compound	symmetry	system	functional	remark	result
CrMnO4	Cmcm	Fe substituting for Cr, 1 in 6	DFT (LDA)	not the ground state	net magnetic moment of the simulation cell (spin only) 31.92 μB; largest single-site spin moment (m_max) 4.057 μB
(010) MoPd5 surface	Cmmm	slab thickness = 17.4 Å	DFT-HSE06	doubtful: it includes the strain energy of another functional's geometry	γ_surf 1.3 J m⁻²
Nb6CoRh	Pm-3	-	DFT-r2SCAN	-	ρ 8.990 g/cm³; average nearest-neighbour interatomic distance 2.614 Å; unit-cell edge length a 5.103 Å; average distance from Rh to its 12 nearest neighbors 2.856 Å; average distance from Co to its 12 nearest neighbors 2.849 Å
KAuCl4	P2_1/c	-	AM05	-	theoretical largest E_g near the Fermi energy 2.488 eV; theoretical energy gap between occupied and unoccupied states 1.369 eV